Computed values

Q: What does HSE06 give for an O vacancy with added 2 H near the interface of amorphous Al2O3 on amorphous InGaZnO4 (0.7 Å into the amorphous InGaZnO4 from interface 2) (remark: one site in one model; shallow levels aren't counted; the passivant doesn't stay bonded at the defect; its depth differs with its charge)?
A: The Fermi-level-independent charge state in the band gap of amorphous InGaZnO₄ is 4 e.